First-principles data

Zr4CN [Cmmm]
functional: PBEsol
a-axis length: 7.637 Å
lattice parameter b: 7.661 Å
cell parameter along the c axis: 3.323 Å

NbV3O8 [Cmmm]
functional: PBEsol
a-axis length: 6.492 Å
lattice parameter b: 6.524 Å
cell parameter along the c axis: 5.773 Å

Ti3VO8 [Pm], N substituting for O (site 3 of 8), 1 in 16
functional: PBE
a-axis length: 5.866 Å
lattice parameter b: 3.703 Å
cell parameter along the c axis: 9.180 Å
mean dopant-site bond length (CN = 2): 1.798 Å
ΔV_atom/V_atom: -0.855 %

ScNbC2 [R-3m]
functional: PBEsol
a-axis length: 3.175 Å
cell parameter along the c axis: 15.77 Å

trigonal tellurium, I_{Te}, 1 out of 27
functional: PBE+D3(BJ)
remark: doubtful: the k-mesh, or the interpolation on it, may be too coarse
a-axis length: 4.306 Å
cell parameter along the c axis: 6.100 Å
mean dopant-site bond length (CN = 2): 3.095 Å
ΔV_atom/V_atom: -0.378 %

TlYS2 [R-3m]
functional: r2SCAN
a-axis length: 4.018 Å
cell parameter along the c axis: 22.50 Å
ρ: 5.660 g/cm^3
avg. NN distance rNN: 2.877 Å
minimum distance between any two atoms: 2.756 Å
experimental value: a = 4.04, c = 22.47 Å (alpha-NaFeO2 type)

willemite-II silicon nitride [I-43d], C_{N}, 1 out of 16
functional: LDA
a-axis length: 6.452 Å
mean dopant-site bond length (CN = 3): 1.812 Å
ΔV_atom/V_atom: 1.198 %

Hf2TiNb3N6 [P3m1], O substituting for N (site 6 of 6), 16.7% O
functional: PBE
a-axis length: 3.019 Å
cell parameter along the c axis: 16.69 Å
mean dopant-site bond length (CN = 6): 2.318 Å
ΔV_atom/V_atom: 0.775 %

Ge4Si [C2/m], As_{Si}, 25% As-doped
functional: r2SCAN
a-axis length: 13.27 Å
lattice parameter b: 4.020 Å
cell parameter along the c axis: 9.793 Å
mean dopant-site bond length (CN = 4): 2.509 Å
ΔV_atom/V_atom: 2.186 %

tetragonal PTO [P4mm], Bi_{Ti}, 12.5% Bi-doped
functional: PBEsol
a-axis length: 3.873 Å
cell parameter along the c axis: 4.470 Å
mean dopant-site bond length (CN = 5): 2.164 Å
ΔV_atom/V_atom: 6.569 %

Zr2VN3 [P-3m1], C substituting for N (next to 3 V and 3 Zr), 1 in 12
functional: PBEsol
remark: doubtful
a-axis length: 3.145 Å
cell parameter along the c axis: 7.535 Å
mean dopant-site bond length (CN = 6): 2.132 Å
ΔV_atom/V_atom: 0.739 %

Mg3Zn5O8 [Cm], Al substituting for Zn (site 4 of 4), 1 in 10
functional: r2SCAN
a-axis length: 10.34 Å
lattice parameter b: 6.503 Å
cell parameter along the c axis: 5.626 Å
mean dopant-site bond length (CN = 4): 1.796 Å
ΔV_atom/V_atom: 0.073 %

Sn4S5Se3 [R3m], Ga_{Sn} (next to 4 S and 2 Se), 25% Ga-doped
functional: r2SCAN
a-axis length: 7.231 Å
cell parameter along the c axis: 18.83 Å
mean dopant-site bond length (CN = 6): 2.531 Å
ΔV_atom/V_atom: -4.481 %

NaCl-type scandium phosphide
functional: PBE
a-axis length: 5.313 Å
ρ: 3.363 g/cm^3
avg. NN distance rNN: 2.657 Å
minimum distance between any two atoms: 2.657 Å
experimental value: a = 5.312 Å (NaCl type), density 3.28 g/cm³ (X-ray)

HfZrN2 [Pm], B_{N} (site 1 of 6), 1 out of 12
functional: r2SCAN
a-axis length: 5.615 Å
lattice parameter b: 3.240 Å
cell parameter along the c axis: 7.929 Å
mean dopant-site bond length (CN = 6): 2.286 Å
ΔV_atom/V_atom: 1.593 %

SnC [P3m1], Ga substituting for Sn (site 1 of 5), 1 in 15
functional: PBEsol
a-axis length: 3.538 Å
cell parameter along the c axis: 14.47 Å
mean dopant-site bond length (CN = 4): 2.068 Å
ΔV_atom/V_atom: -1.505 %

GeSiN2O [Cm]
functional: PBEsol
a-axis length: 5.649 Å
lattice parameter b: 9.142 Å
cell parameter along the c axis: 5.007 Å
ρ: 3.718 g/cm^3
avg. NN distance rNN: 1.721 Å
lattice parameter β (conventional cell): 90.51 °

rock-salt KCl [Fm-3m]
functional: r2SCAN
a-axis length: 6.289 Å
ρ: 1.991 g/cm^3
avg. NN distance rNN: 3.144 Å
minimum distance between any two atoms: 3.144 Å
experimental value: a = 6.28 Å (298 K, x-ray diffraction), density 1.98 g/cm³ (cubic, 298 K)

Ga2PSb [P3m1]
functional: r2SCAN
a-axis length: 4.081 Å
cell parameter along the c axis: 6.764 Å
ρ: 4.974 g/cm^3
avg. NN distance rNN: 2.442 Å
minimum distance between any two atoms: 2.368 Å

HfTiO4 (hafnium titanate) [Pmc21], In_{Ti}, 1 out of 4
functional: PBEsol
a-axis length: 3.911 Å
lattice parameter b: 9.324 Å
cell parameter along the c axis: 6.316 Å
mean dopant-site bond length (CN = 5): 2.095 Å
ΔV_atom/V_atom: 4.962 %

NbMo2 [P-3m1], Hf substituting for Nb, 1 in 9
functional: PBEsol
a-axis length: 3.034 Å
cell parameter along the c axis: 6.218 Å
mean dopant-site bond length (CN = 12): 2.923 Å
ΔV_atom/V_atom: 0.645 %

L12 Ni3Fe, Zn_{Ni}, 1 out of 24
functional: PBE
a-axis length: 3.551 Å
mean dopant-site bond length (CN = 12): 2.538 Å
ΔV_atom/V_atom: 0.803 %

BaCaTi2O6 [P4mm]
functional: PBEsol
a-axis length: 3.903 Å
cell parameter along the c axis: 7.917 Å
ρ: 5.083 g/cm^3
avg. NN distance rNN: 2.054 Å
mean nearest-neighbour (NN) distance of calcium for a coordination number of 12: 2.726 Å

hexagonal yttria [P-3m1], N_{O} (6-fold site), 5.56% N-doped
functional: r2SCAN
a-axis length: 3.665 Å
cell parameter along the c axis: 5.851 Å
mean dopant-site bond length (CN = 6): 2.595 Å
ΔV_atom/V_atom: 0.517 %